First-principles data

Hg2O3Zn (Cmc2_1, no. 36), neutral Zn vacancy, periodic cell with 36 atoms by r2SCAN0 => calculated widest gap near the Fermi level 1.083 eV, calculated gap between filled and empty levels 1.083 eV, largest spin moment on one atom 0.709 μB